First-principles data

compound	system	theory	remark	axial ⁴⁷Ti hyperfine coupling b (A∥ = a + 2b) [MHz]
rutile (titanium dioxide)	F substitutional on O, charge 0, spin 1/2, about Cs symmetry, nucleus: Ti with 6 O at 1.91 to 2.03 Å, 3.54 Å from the atom with the most spin	r2SCAN on HSE06 geometries	hardly checked against measurements for such a metal; the orbital term is left out, and may be large; in a test radical the isotropic part was over 25% off the all-electron value	-0.52